Calculated properties

| compound | space group | case | lab value | theory | remark | result |
|---|---|---|---|---|---|---|
| Ta₂O₅ | Cmmm | +1% (001) biaxial strain | Ta2O5 (phase not stated): band gap = 4.0 eV (n-type) | LDA | - | calculated bandgap energy 2.07 eV |
| GaS | - | sheet, +4.8% biaxial strain in its plane | - | PBEsol+D3(BJ) | - | IP 6.04 eV |
| Hf5Zr5Pt6 | Amm2 | - | - | r2SCAN | - | volume per atom 19.5 Å³ per atom |
| AuSbSeTe | P3m1 | - | - | PBE | - | heat of formation 0.01 eV per atom |
| WMo5N6 | C2/m | -1% uniaxial strain along [010] | - | PBEsol | - | volume per atom 9.8 Å³ per atom |
| Zn₂AsBr | P3m1 | - | - | PET-OMat-S (machine-learned potential) | - | elastic modulus C44 2.21 GPa; Hill-averaged Poisson ratio 0.310 |
| Pb₂ZrSiO₆ | P4mm | - | - | PBEsol | - | electron band mass 0.25 mₑ |
| Al₂B₃N₃P₂ | Cm | - | - | r2SCAN | - | volume per atom 10.1 Å³ per atom |
| Nb₃VC₃Si | P3m1 | -2% [11̄00] uniaxial strain | - | r2SCAN | - | electronic density of states near the Fermi level (within about 0.4 eV) 0.478 states/eV per atom; strain energy per atom 4.338 meV/atom; σ (uniaxial, tension positive) -5.854 GPa |
| Ti3VC2N2 | Cm | - | - | PW91 | - | electronic density of states near the Fermi level (within about 0.2 eV) 0.438 states/eV per atom |
| Pb2TiNbSe6 | P-3m1 | - | - | PET-OMAD-S (machine-learned potential) | without LO-TO splitting | ω_max(Γ) 290 cm⁻¹ |
| TlI | - | sheet, biaxially strained in plane by +3% | - | SCAN | - | strain energy per atom 9.755 meV/atom; average in-plane stress (tensile positive) 0.785 N/m |